{"formula": "karrooite (MgTi2O5)", "sg": "Cmcm", "case": "at 600 K", "xc": "r2SCAN", "median heat-carrier MFP [nm]": 25, "median group speed of heat-conducting phonon modes [km s⁻¹]": 4.3, "thermal-conductivity-weighted median phonon lifetime [ps]": 4.5}
{"formula": "Ba₂CoAs₂O₈", "sg": "P1̄", "case": "at 600 K", "xc": "r2SCAN+U", "median heat-carrier MFP [nm]": 9.1, "median group speed of heat-conducting phonon modes [km s⁻¹]": 2.2, "thermal-conductivity-weighted median phonon lifetime [ps]": 3.4}
{"formula": "Mg₇Si₈O₂₄", "sg": "C2/m", "case": "at 600 K", "xc": "r2SCAN", "median heat-carrier MFP [nm]": 3.4, "median group speed of heat-conducting phonon modes [km s⁻¹]": 3.7, "thermal-conductivity-weighted median phonon lifetime [ps]": 0.94}
{"formula": "Ba₄NaSb₃O₁₂", "sg": "Im3̄m", "case": "at 300 K", "xc": "r2SCAN", "median heat-carrier MFP [nm]": 24, "median group speed of heat-conducting phonon modes [km s⁻¹]": 2.8, "thermal-conductivity-weighted median phonon lifetime [ps]": 7.9}